Computed values

| Formula | Symmetry | System | Theory | Remark | E<sub>ads</sub> of CO (RPBE) [eV] |
|---|---|---|---|---|---|
| TaSi | Immm | (110) surface | RPBE | - | -1.247 |
| ScRh3Ga2 | Cmmm | - | RPBE | −1.59 eV on another face | -1.30 |